First-principles data

LiCaSn (space group P-6m2, hexagonal), relaxed using the r2SCAN functional | r2SCAN + Boltzmann transport with a constant mean free path (remark: this method missed its lab check) | ordinary R<sub>H</sub> (B ∥ a, B → 0, 295 K) 15.2 ×10⁻¹⁰ m³/C | ordinary Hall resistivity per unit field ρ<sub>H</sub>/B at 295 K for weak B along c (negative for electron-like conduction) 14.8 ×10⁻¹⁰ m³/C | orientation-averaged normal Hall coefficient at 295 K (low field, negative for n-type conduction) 15.1 ×10⁻¹⁰ m³/C
wurtzite gallium nitride (space group P6<sub>3</sub>mc, hexagonal), Si substitutional on N (Si<sub>N</sub>), charge 0, spin 1/2, about C1 symmetry, nucleus: Ga with 3 N at 1.91 to 1.93 Å and 1 Si at 2.31 Å, 2.31 Å from the atom with the most spin | DD-PBE0 on HSE06 geometries (remark: the isotropic part lacks core polarization) | isotropic hf interaction constant a of ⁶⁹Ga 191 MHz | b(⁶⁹Ga) (axial hf term, A∥ = a + 2b) 66.3 MHz